DFT results

gate stack of 4 nm HfO2 on 1.4 nm SiO2 with isolated Zr dopants in the HfO2 by r2SCAN (Freysoldt) → binding energy Eb 0.000 eV, log₁₀ ΔVGS(th) (mV) -0.348, log₁₀ of the gate current density Jg in A/cm² -4.69, log10 of the random telegraph noise in µV 2.49